PET-OMat-S (machine-learned potential) predicts that BaCa2Al2Ga2 [R-3m, no. 166] (remark: without LO-TO splitting) has a highest zone-center phonon frequency of 273 cm⁻¹.

PET-OMAD-S (machine-learned potential) predicts that Ca3Cu2Hg2P4 [P-3m1] (remark: without LO-TO splitting) has a highest zone-center phonon frequency of 265 cm⁻¹.

PET-OMat-S (machine-learned potential) predicts that ordered Cu2Cd0.5Hg0.5I4 [Amm2, no. 38] (remark: without LO-TO splitting) has a highest zone-center phonon frequency of 138 cm⁻¹.

PET-OMat-S (machine-learned potential) gives CrPt4NiP [P4/mmm, no. 123] (remark: without LO-TO splitting) a highest zone-center phonon frequency of 333 cm⁻¹.

DFT (PBEsol) predicts that In2GaAl5N8 [Cm] (remark: without LO-TO splitting) has a highest zone-center phonon frequency of 788 cm⁻¹.

DFT (PBEsol) predicts that TiSiO4 [Cmmm] (remark: without LO-TO splitting) has a highest zone-center phonon frequency of 849 cm⁻¹.

DFT (r2SCAN) predicts that SrMnAlIn2 [P4/mmm] (remark: not the ground state; doubtful; without LO-TO splitting) has a highest zone-center phonon frequency of 419 cm⁻¹.

PET-OMAD-S (machine-learned potential) gives ordered Ba0.5Ca0.5Mg2As2 [Cmmm, no. 65] (remark: without LO-TO splitting) a highest zone-center phonon frequency of 354 cm⁻¹.

DFT (PBEsol) predicts that NiSi2 [Fm-3m] (+0.75% biaxial strain in the (001) plane) (remark: without LO-TO splitting) has a highest zone-center phonon frequency of 341 cm⁻¹.

rVV10 gives S7O6F30 [R-3, no. 148] (remark: without LO-TO splitting) a highest zone-center phonon frequency of 883 cm⁻¹.

DFT (PBEsol) predicts that ZnPb4S3Se2 [I4/mmm, no. 139] (remark: without LO-TO splitting) has a highest zone-center phonon frequency of 332 cm⁻¹.

PET-OMat-S (machine-learned potential) gives ordered HgS0.75Te0.25 [Pm, no. 6] (remark: without LO-TO splitting) a highest zone-center phonon frequency of 250 cm⁻¹.

PET-MAD-S 1.6 (machine-learned potential) predicts that ordered Cs1.5Rb0.5KBi [P3m1, no. 156] (remark: without LO-TO splitting) has a highest zone-center phonon frequency of 107 cm⁻¹.

DFT (PBEsol) predicts that TiTaNbCo [F-43m, no. 216] (remark: without LO-TO splitting) has a highest zone-center phonon frequency of 251 cm⁻¹.

DFT (PBEsol) gives ordered VRhGa0.5Al0.5 [P-6m2, no. 187] (remark: without LO-TO splitting) a highest zone-center phonon frequency of 352 cm⁻¹.

SevenNet-0 (machine-learned potential) gives RbUF6 [R-3, no. 148] (remark: without LO-TO splitting) a highest zone-center phonon frequency of 557 cm⁻¹.

HSE06+D3(BJ) gives C18H10Cl2 [P-1] (at 6 GPa) (remark: doubtful: the cell isn't fully relaxed; without LO-TO splitting) a highest zone-center phonon frequency of 3276 cm⁻¹.

DFT (r2SCAN) predicts that Cd3Sn2Se2Te3 [C2/m, no. 12] (remark: without LO-TO splitting) has a highest zone-center phonon frequency of 162 cm⁻¹.

PET-OMat-S (machine-learned potential) predicts that MoAu5 [Cmmm, no. 65] (remark: not the ground state; without LO-TO splitting) has a highest zone-center phonon frequency of 154 cm⁻¹.

DFT (PBEsol) predicts that ThTeF2 [Pmmn, no. 59] (remark: without LO-TO splitting) has a highest zone-center phonon frequency of 385 cm⁻¹.

DFT (PBEsol) predicts that NbAg2 [P6/mmm, no. 191] (remark: without LO-TO splitting) has a highest zone-center phonon frequency of 202 cm⁻¹.

rVV10 gives C18H14O2Se2 [P-1, no. 2] (at 2 GPa) (remark: without LO-TO splitting) a highest zone-center phonon frequency of 3126 cm⁻¹.

MACE-MPA-0 (machine-learned potential) gives MoPtCo [P2_1/m, no. 11] (remark: without LO-TO splitting) a highest zone-center phonon frequency of 197 cm⁻¹.

EAM (force field) predicts that Fe7Pt [I4/mmm, no. 139] (remark: without LO-TO splitting) has a highest zone-center phonon frequency of 318 cm⁻¹.